Simulation summary

thermal Ru ALD (Ru(acac)2(CO)<sub>2</sub> + B<sub>2</sub>H<sub>6</sub>) on Ru(0001), doses: 10 Pa for 2 s then 100 Pa for 10 s, with 5 s purges, acac: acetylacetonate; a mean-field microkinetic model on rev-vdW-DF2 (worse than guessing on published processes) (remark: this model missed its lab check; the model has no sink for the precursor's carbon, so any that stays limits growth; no growth of Ru, with solid B13C2 favoured; that may be false, as this functional puts deposition too far uphill); net Ru gain per ALD cycle at a substrate temperature of 100 °C: 0.00 atoms/nm²